Calculated properties

According to DFT-r2SCAN, a Ga atom (bonded to 4 O; 3.23 Å from the defect) at interstitial H (charge +1; as a hydroxyl; nearest metals Zn at 2.6 Å, Ga at 2.6 Å, Zn at 2.7 Å, In at 2.8 Å and In at 3.2 Å) in amorphous phase of InGaZnO4 (3 K/ps quench) (remark: such values missed their lab check; a learned potential made the glass; includes a lasting rearrangement of the glass) has a NQCC C_Q for Ga-71 of 20.5 MHz and a η (EFG) of 0.31.